Calculations on a Ga atom (bonded to 4 O at 1.83 to 1.87 Å) in amorphous InGaZnO4 (cooled at 3 K/ps) (defect-free, quenched sample 4) with HSE06 on r²SCAN geometries (remark: such values missed their lab check; a learned potential made the glass) yield a quadrupole interaction constant C_Q of the ⁷¹Ga nucleus of 8.0 MHz.